Calculated properties

HgWO4 (C2/c) by DFT-HSE06 → calculated Eg 3.9 eV